Computed values

hydrogenated amorphous silicon carbide (SiC:H) with 42% H (modelled as Si40C44H60), reaction Si-CH3 + H2S → Si-SH + CH4 of one molecule with one Si-CH3 bond, at one 1.86 Å bond picked as typical, with the attacked Si bonded to 4 C, and the leaving C to 3 H and 1 Si at angles of 107°, 113° and 114° to the bond by PBE0-D3(BJ) on r2SCAN+rVV10 geometries (remark: the glass is a bond-switching model; the highest of 2 saddles) -> theoretical gap of the cell at Γ (at the transition state) 2.04 eV
gaseous Ir(Me-amd)2, name: bis(N,N'-dimethylacetamidinato)iridium by binary-encounter-Bethe (BEB) theory on Hartree-Fock orbitals with an ωB97M-V threshold (remark: not checked against measurements) -> total electron-impact ionization cross section at 8 eV 0.341 Å², total electron-impact ionization cross section at 10 eV 1.62 Å², total electron-impact ionization cross section at 12 eV 3.28 Å²